DFT results

mBEEF run on cubic RuNb3 (Pm-3n) finished: atomic volume = 16.6 Å³ per atom
r2SCAN run on rhombohedral ordered Ga0.2Al0.8N (R3m) finished: lowest zone-center optical phonon frequency (negative if imaginary) = 115.0 1/cm, directionally averaged lattice thermal conductivity κL at 300 K = 135.1 W/mK, basal-plane (⊥ c) lattice thermal conductivity at T = 300 K = 171.6 W/mK, isotopically pure lattice thermal conductivity κ_pure at 300 K, averaged over x, y and z = 140.2 W/mK
r²SCANh run on monoclinic Sn2Sr4TeSe5 (C2/m) finished: calculated bandgap energy = 2.00 eV
PBEsol run on orthorhombic Al2InNiIr2Ti3 (Amm2) (remark: without LO-TO splitting) finished: highest-frequency Γ mode without LO–TO splitting = 355 1/cm